Simulation summary

Zn2Sn (Imm2) by r²SCAN → L* value 89, redness (a*) 0.00, yellowness (b*) -1, C* (CIELAB color) 1
Ti3VC2As2 (P3m1) by r²SCAN → L* value 74, redness (a*) 4, yellowness (b*) 4, C* (CIELAB color) 6
SnTeSe (Pnma) by r²SCAN+rVV10 → L* value 71, redness (a*) 4, yellowness (b*) -3, C* (CIELAB color) 5
Fe2Ni (Cmcm) by r²SCAN → L* value 81, redness (a*) -2, yellowness (b*) 2, C* (CIELAB color) 2
Fe2PtAu (Pmmm) by r²SCAN → L* value 82, redness (a*) -1, yellowness (b*) 6, C* (CIELAB color) 6
CaZn4Al2 (I4/mmm) by r²SCAN → L* value 89, redness (a*) 0.00, yellowness (b*) -1, C* (CIELAB color) 1
Sc2Pd2Al (Immm) by r²SCAN → L* value 73, redness (a*) 5, yellowness (b*) 7, C* (CIELAB color) 8
Ba2Au2Al6Si3 (I4mm) by r²SCAN → L* value 78, redness (a*) 0.00, yellowness (b*) -2, C* (CIELAB color) 2
Ca3Au3Zn8 (Immm) by r²SCAN → L* value 85, redness (a*) 2, yellowness (b*) 2, C* (CIELAB color) 3
SrMg9Al2 (I41/amd) by r²SCAN → L* value 91, redness (a*) -1, yellowness (b*) -2, C* (CIELAB color) 2
NbVWRu (F-43m) by r²SCAN → L* value 83, redness (a*) 1, yellowness (b*) -1, C* (CIELAB color) 2
Nb2FeB2 (Cmmm) by r²SCAN → L* value 77, redness (a*) 0.00, yellowness (b*) 1, C* (CIELAB color) 1